We ran CHGNet 0.3.0 (machine-learned potential) on the C1 Mg1 N2(110) surface (I-42d, No. 122) (6.3 Å film) and found that its surface energy γ is 0.26 J/m2. When the Br1 Cu1 O2(11-20) surface (R-3m, No. 166) (4.7 Å film) is calculated with r2SCAN, the DOS within ~0.2 eV of EF is 0.583 states/eV per atom, the spin polarisation near the Fermi level is -3.83 % and the maximum spin magnetic moment on a single atom is 0.599 μB. We ran N12 on the (0001) surface of Ca3WN3 (P63/m) (5.0 Å film) and found that its workfunction is 2.50 eV. We ran SevenNet-l3i5 (machine-learned potential) on S2 Se1 Te1 Zn4 (I-4, No. 82) and found that its bulk modulus is 61 GPa. When a neutral vacant selenium site (Va_{Se}) (site 1 of 2) in Mo1 Se2 Te6 W3 (P3m1, No. 156) (36-atom cell) is calculated with HSE06, the theoretical largest eigenvalue gap in the neighborhood of the Fermi level is 0.530 eV and the theoretical occupied-unoccupied gap is 0.530 eV. We ran PBEsol on a (100) film of Fe2Pd8Ag (about 13 Å thick (on the ordered crystal's own axes), with Ru for the outermost Fe) and found that its DOS within ~0.2 eV of EF is 0.937 states/eV per atom, its spin polarisation near the Fermi level is -26.48 % and its maximum spin magnetic moment on a single atom is 3.267 μB. We ran HISS on the Fe6 Ga1(0001) surface (R-3m, No. 166) (17.1 Å film) (remark: doubtful: it includes the strain energy of another functional's geometry) and found that its surface energy γ is 2.28 J/m2. We ran PET-OMat-S (machine-learned potential) on I12 Nb2 Ti1 Zr1 (C2/m, No. 12) (remark: doubtful: it includes the strain energy of another functional's geometry) and found that its mixing energy relative to ZrNbI6 and TiNbI6 in the P-31m structure is -0.033 meV atom⁻¹. We ran HSE06 on the (110) surface of Ru3GeSi2 (P4/mmm) (4.2 Å film) (remark: doubtful: it includes the strain energy of another functional's geometry) and found that its surface energy γ is 1.89 J/m2. When a neutral vacant titanium site (Va_{Ti}) (site 2 of 3) in Mg1 Ni6 Ti5 (C2/m, No. 12) (24-atom cell, from the pure elements) is calculated with PBEsol, the defect formation enthalpy ΔHf is 1.98 eV. We ran optB86b-vdW on As1 Ge2 O7 Sn2 (Cm, No. 8) (middle pair) (remark: doubtful: it includes the strain energy of another functional's geometry) and found that its pair interaction energy (negative = attractive) is -2.185 eV. When As5 Ba2 Bi1 (Cm, No. 8) is calculated with PBEsol, the E_f is -0.61 eV/atom. When Ag4 Pd5 Zn1 (P4/mmm, No. 123) is calculated with r²SCAN+D3(BJ)-ATM, the DOS within ~0.2 eV of EF is 0.335 states/eV per atom. When a 2D form of Pt1 Se6 Sn1 V1 (Cm, No. 8) (2 layers) is calculated with rVV10 (remark: doubtful), the workfunction is 5.60 eV. We ran WC on Ge3 Pb1 S1 Te3 (Cm, No. 8) and found that its E_f is -0.17 eV/atom. When neutral interstitial hydrogen (H_{i}) in Ag1 Pt5 Si1 (P4/mmm, No. 123) (28-atom cell, from the pure elements) is calculated with HSE06 (remark: doubtful: it includes the strain energy of another functional's geometry), the defect formation enthalpy ΔHf is 0.05 eV.